[r2SCAN+rVV10] surface-hydroxylated m-ZrO2(-111) (4.5 OH_br/nm²), surface Zr atom (bonded to 6 O and H, and to C of the adsorbate; 1.3 Å below the adsorbate-free surface's top heavy atom) beside intact adsorbed ZnEt2, surface concentration Γ = 0.75 nm⁻² (remark: a bond of the surface opens): shortest Zr–O bond length = 2.05 Å, length of the longest zirconium–oxygen bond = 2.23 Å, Zr–H bond length = 2.33 Å, interatomic distance of the Zr-C bond (substrate to adsorbate) = 2.70 Å